Calculated properties

Within GGA-PBEsol, tantalum aluminum silicide (TaAlSi) (space group No. 11) (4:4 superlattice) is found to have a D(E) averaged from about 0.4 eV below to about 0.4 eV above E_F of 0.372 states/eV per atom. V2RuPt (space group Pmmm) (2 + 2 superlattice) was studied in r²SCAN, where its mean separation ⟨d⟩ between ruthenium and its 12 closest neighbors equals 2.668 Å. Mn2NiPdAl4 (space group Pmmm) (1 + 1 superlattice) was studied in GGA-PBEsol, where its mean atomic volume equals 12.8 Å³/atom. barium cadmium bismuth hydride (BaCdBiH) (space group No. 129) was studied in r2SCAN+D4, where its absorption edge at α = 10 μm⁻¹ equals 1.720 eV, its reflectance at 589 nm equals 44.34 %, its optical constant n at 589 nm equals 4.552, its k (589 nm) equals 1.374, its optical constant n at 193 nm equals 0.892 and its k (193 nm) equals 1.659. Within PET-OMat-S (machine-learned potential), the Sr-Mg-Sn compound SrMg2Sn2 (space group No. 139) is found to have an elastic stiffness constant C44 of 18.53 GPa, a Voigt-Reuss-Hill Poisson ratio ν_VRH of 0.283, a polycrystalline longitudinal sound velocity of 3.774 km/s, a speed of sound (shear waves, polycrystal) of 2.076 km/s and a Debye temperature Θ_D from the average sound velocity of 224.9 K. niobium iridium silicide (NbIrSi) (space group No. 216) was studied in r²SCAN, where its polycrystalline shear modulus in the Voigt-Reuss-Hill approximation equals 92.58 GPa, its aggregate Young's modulus Y (VRH) equals 243.4 GPa, its elastic stiffness constant C11 equals 313.3 GPa, its elastic stiffness constant C12 equals 171.9 GPa, its elastic stiffness constant C44 equals 110.9 GPa and its Voigt-Reuss-Hill Poisson ratio ν_VRH equals 0.315. Within r2SCAN+SOC, Ta5V5Ru2 (space group Pmmm) (1 + 1 superlattice) is found to have a D(E) averaged from about 0.4 eV below to about 0.4 eV above E_F of 0.927 states/eV per atom. sodium lithium scandium sulfide (NaLiSc2S4) (space group No. 156) (2:2 superlattice) was studied in AM05, where its average electron effective mass equals 0.80 mₑ.